DFT results

## delta′-NbN (P63/mmc), +1.12% shear strain between [0001] and [1-100]
DFT-LDA results
density of states within about 0.2 eV of the Fermi level: 0.211 states/eV per atom
mean Fermi velocity: 4.441 10⁵ m/s

## B₅PAs₃Sb (R3m), +1% biaxial strain in the (0001) plane, other dimensions held
GGA-PBEsol results
computed band gap: 0.43 eV

## RbCoC4O4 (I-4)
HSE results
energy of formation: -0.79 eV/atom

## GeC (P6₃/mmc)
r2SCAN+rVV10 results
volume: 16.1 Å³/atom

## Y2PbSi (Amm2), on the lattice of Y2SiGe
r²SCAN results
mean distance to the nearest neighbour: 2.784 Å
mean distance from the Pb site to its 2 nearest neighbours: 2.712 Å

## RhCo₄ (I4/m)
RPA@PBEsol results
remark: doubtful: it includes the strain energy of another functional's geometry
energy of formation: -0.01 eV/atom

## BeCd3S2Se2 (R3m)
HLE16 results
mean electron mass: 0.24 m_e

## FeRh₅ (P4/mmm)
GGA-PBEsol results
volume: 13.2 Å³/atom

## Mn2Pt3Zn (P-3m1)
PBEsol+DMFT results
remark: not the ground state
largest lasting moment of a d shell in the paramagnet: 3.956 μB
largest instantaneous moment of a d shell: 4.053 μB

## Rb2NaTa3O9 (P-3m1)
TASK results
remark: doubtful
hole mass (harmonic mean over directions): 1.497 m_e

## NiTa₃ (Pm3̄n)
GGA-PBEsol results
Poisson's ratio (Hill average): 0.296
longitudinal speed of sound in a polycrystal: 4.768 km/s
transverse speed of sound in a polycrystal: 2.564 km/s
elastic Debye temperature: 338.4 K

## C4H8N2O3 (P21), at 3 GPa
DFT-LDA results
mean electron mass: 2.54 m_e

## KRbH₂I₄ (I422), I422 order with 33% unlike pairs
GGA-PBEsol results
energy relative to the I422 order with 100% unlike pairs: -0.934 meV/atom

## MgScZr (I4mm)
HSEsol results
density of states within about 0.2 eV of the Fermi level: 0.466 states/eV per atom
mean Fermi velocity: 4.107 10⁵ m/s

## Ni₂S₃ (R3̄)
r2SCAN+rVV10 results
density of states within about 0.2 eV of the Fermi level: 0.612 states/eV per atom

## PdSe₂ (Pa3̄), at 6 GPa
PBEsol+DMFT results
largest lasting moment of a d shell in the paramagnet: 0.079 μB
largest instantaneous moment of a d shell: 0.890 μB
mass enhancement of the quasiparticles: 1.090

## La3Cd4 (Immm)
HSE results
volume: 29.3 Å³/atom

## Rb2LiAlH6 (Fm-3m)
HSE results
volume: 13.1 Å³/atom

## Ti₂WSiC₄ (P3m1)
PET-OMat-S (machine-learned potential) results
volume: 12.5 Å³/atom

## VSn₃Se₃Te₅ (P3m1)
r2SCAN+rVV10 results
density of states within about 0.4 eV of the Fermi level: 0.532 states/eV per atom
spin polarisation near the Fermi level: 19.42 %
largest spin moment on one atom: 2.002 μB

## SrSbS₄ (P1̄), +1.5% biaxial strain in the (001) plane
GGA-PBEsol results
energy relative to the unstrained cell: 1.354 meV/atom
mean in-plane stress, positive in tension: 0.608 GPa

## TiZrSrBaO₆ (F4̄3m), +4.5% uniaxial strain along [001], other dimensions held
r²SCAN results
mean distance to the nearest neighbour: 2.185 Å
shortest distance from Sr to its first shell of neighbours: 2.875 Å
longest distance from Sr to its first shell of neighbours: 2.940 Å

## SnSi3S8 (C2)
HSE results
mean distance from the S site to its 2 nearest neighbours: 2.204 Å

## PdZrGe₂ (P4/nmm)
GGA-PBEsol results
energy of formation: -0.69 eV/atom

## Mo2VCr2N5 (R3m)
MACE-MPA-0 (machine-learned potential) results
remark: doubtful: it relaxed to a cell whose proportions differ from the given one's by over 8%
energy of formation: -0.44 eV/atom

## Ir₄Mg₂SrSi₄ (I4̄2m), at 5 GPa
PET-OMat-S (machine-learned potential) results
volume: 17.6 Å³/atom

## B3AlN3As (Pmm2)
GGA-PBEsol results
density of states within about 0.2 eV of the Fermi level: 0.091 states/eV per atom

## PdCo₂La₆ (P3̄1m), P-31m order with 67% unlike pairs
GGA-PBEsol results
volume: 30.2 Å³/atom

## CuYF₆ (R3̄m)
SevenNet-0 (machine-learned potential) results
remark: without LO-TO splitting
top optical phonon: 578 cm-1

## Ag2ZnSnS4 (I-42m), at 3 GPa
vdW-DF2 results
volume: 24.2 Å³/atom

## WTiSn2Se8 (C2/m), -0.5% biaxial strain in the (001) plane
vdW-DF-C09 results
computed band gap: 0.00 eV

## Sc₃SiCP₂N (Pm)
r²SCAN results
density: 3.316 g/cm³
mean distance to the nearest neighbour: 2.096 Å
lattice constant a: 6.064 Å
lattice constant b: 3.365 Å
lattice constant c: 6.252 Å
β of the conventional cell: 99.95 °